DFT results

Formula & Space group & System & Method & Remark & Result \\
\hline
bare monoclinic HfO2(-111) & - & band of the antisymmetric deformation of CH3 bonded to Si (6 modes per cell) at the reacting site after the step SiMe3Cl → SiMe3* + Cl*, 1.3 nm² cell & DFT-PBEsol & not checked against measurements; the product may have lower forms; rough, from few k-points & IR intensity per cell summed over both in-plane directions 5.1 km/mol \\
16-formula-unit rock-salt MgO supercell with 1 Ge_Mg and 1 V_Mg & - & lowest-energy ordering found, zero-stress cell, space group I4/mmm, pseudocubic lattice parameters a ≤ b ≤ c, single domain at 0 K under fixed strain & r2SCAN+rVV10 with PBEsol's Born charges and ε∞ & this method missed its lab check; r2SCAN+rVV10 misses the rise in permittivity seen in real (Be,Mg)O films & directionally averaged static relative permittivity ε$_{r}$ 10.2; static k-value in the a direction 10.7; static permittivity ε$_{b}$ 10.7; static k value in the c direction 9.11 \\
($\bar{1}$11) facet of monoclinic ZrO$_{2}$, bare before replacement of O by 2 Cl at 3.0 nm⁻² & - & recoil ejection of Zr from the surface, 0 K, 1.33 nm² cell, Zr kicked outward along the normal, 4 Zr-O and 2 Zr-Cl bonds to the surface, 2.35 Å below the topmost atom & r2SCAN molecular dynamics & not checked against measurements; may be off, as the trajectory didn't conserve energy well; the free atom's calculated spin isn't the real one's & estimated final outward KE of escaped ZrCl$_{2}$O following a recoil of 20.5 eV 0.42 eV \\
zinc-blende CdTe & F$\bar{4}$3m, cubic & Au$_{Cd}$ center, net spin moment: 1 μB for charge 0, 0 μB for charge -1 & DFT-HSE06 & from an extrapolated curve; such barriers missed their lab check, and real ones can be far lower & classical thermal barrier for hole capture from the 1D configuration-coordinate model, starting charge state -1 0.12 eV \\